C4H12N2NiO6S2 in P21/c / r2SCAN+rVV10 / bulk modulus K: 23 GPa
triclinic magnesium nickel cobalt oxide MgNiCo5O12 in P1 / r2SCAN+U+rVV10 / bulk modulus K: 99 GPa
Ca3Zn3Te2O12 in Ia-3d / DFT (r2SCAN) / bulk modulus K: 120 GPa
tetragonal intermetallic Pt2ZnAl in I4/mmm / DFT (r2SCAN) / bulk modulus K: 205 GPa
phenakite-type Li2SeO4 / DFT (r2SCAN) / bulk modulus K: 51 GPa
La3ZnGe3 in Imm2 / DFT (r2SCAN) / bulk modulus K: 68 GPa
orthorhombic rhodium hafnium silicide Rh2HfSi in Cmcm / DFT (r2SCAN) / bulk modulus K: 218 GPa
rhombohedral intermetallic Sc4Ir2PdGa in R-3m / DFT (r2SCAN) / bulk modulus K: 138 GPa
rhombohedral intermetallic Sc4PdAgZn2 in R-3m / DFT (r2SCAN) / bulk modulus K: 92 GPa
tetragonal intermetallic TaNi5Zn2 in I4/mmm / DFT (r2SCAN) / bulk modulus K: 200 GPa
triclinic silver rhodium fluoride AgRhF6 in P-1 / DFT (r2SCAN) / bulk modulus K: 29 GPa
monoclinic Ag(BF4)F in C2/c / DFT (r2SCAN) / bulk modulus K: 27 GPa
RbNaSe in P4/nmm / r2SCAN+rVV10 / bulk modulus K: 23 GPa
tetragonal intermetallic CaMg14Hf in P4/mmm / DFT (r2SCAN) / bulk modulus K: 40 GPa
tetragonal intermetallic NiAgZn2 in P4/mmm / DFT (r2SCAN) / bulk modulus K: 128 GPa
tetragonal intermetallic Mn3NiAl4 in P4/mmm / DFT (r2SCAN) / bulk modulus K: 103 GPa